Zr_B defect in a freestanding h-BN monolayer by r2SCAN+rVV10 (remark: depends on the cell's size; not checked against measurements) -> formation energy when neutral (from hcp Zr and α-B) 4.08 eV